Computed values

[PBEsol] fully passivated Si(100)-2×1 with one NH2 on each dimer atom along one side of the row and one H on each along the other, band of the antisymmetric Si-N stretch of NH bonded to two Si (one mode per cell) at the reacting site after the step N-H* + SiMe3(NMe2) → N-SiMe3* + HNMe2, 1.2 nm² cell (remark: the product may have lower forms): harmonic wavenumber = 933 cm-1
[PBEsol] amorphous SiO2 with a surface OH density of 4.1 nm⁻², band of the rock of CH3 bonded to C (mixed with the C-C stretch of CH2 bonded to C and Si; wag of CH2 bonded to C and Si; the higher in wavenumber of 2 such; one mode per cell) at the reacting site after the step O-H* + Si(nPr)Cl3 → O-Si(nPr)Cl2* + HCl, 1.5 nm² cell (remark: such values missed their lab check in r2SCAN+rVV10; one small patch, and a learned potential made the glass; the product may have lower forms): harmonic wavenumber = 1056 cm-1
[r2SCAN+rVV10] β-Si3N4(0001) with NH2 and NH coverages of 6.0 and 6.0 nm⁻², band of the C-H stretch of CH3 bonded to N (the highest in wavenumber of 3 such; one mode per cell) at the reacting site after the step N-H* + HfCp(NMe2)3 → N-Hf(C5H5)(NMe2)2* + HNMe2, 1.5 nm² cell (remark: such values missed their lab check in r2SCAN+rVV10; the product may have lower forms): harmonic wavenumber = 3160 cm-1, anharmonic wavenumber (Morse estimate) = 3038 cm-1, harmonic wavenumber with D in place of H = 2332 cm-1
[HSE06 at r2SCAN's lattice] wurtzite GaN, F-F pair (F_{N}–F_{N}), charge +2, C1 symmetry, local vibrational mode: the highest of 2, in a phonon gap (remark: its lab check passed, but had no case like this): harmonic wavenumber = 372 cm-1
[HSE06 at r2SCAN's lattice] monoclinic HfO2, B interstitial, charge +1, C1 symmetry, local vibrational mode: the highest of 2 (remark: its lab check passed, but had no case like this): harmonic wavenumber = 1089 cm-1
[RPBE] diamond-cubic Ge (Fd-3m), C on Ge's site next to interstitial H, at the measured lattice, charge -1, C3v symmetry, local vibrational mode: the 3rd highest of 4, 2-fold degenerate: harmonic wavenumber (64-site cell, one k-point) = 582 cm-1
[r2SCAN] alpha-Al2O3 (R-3c, #167), La-H pair (La_{Al}–H_{i}), charge +1, C1 symmetry, local vibrational mode: the highest of 2, mainly a stretch of O-H (remark: rough, as the stretch pulls hard on its neighbours): harmonic wavenumber = 3368 cm-1, harmonic wavenumber (D in place of the defect's H) = 2448 cm-1, harmonic wavenumber (¹⁸O in place of ¹⁶O at an O 0.98 Å from the defect's H) = 3357 cm-1
[HSE06 at r2SCAN's lattice] 3C-SiC (F-43m), C on Si's site, 3C polytype, charge 0, Td symmetry, local vibrational mode: the 2nd highest of 2, 3-fold degenerate, in a phonon gap (remark: its lab check passed, but had no case like this): harmonic wavenumber = 721 cm-1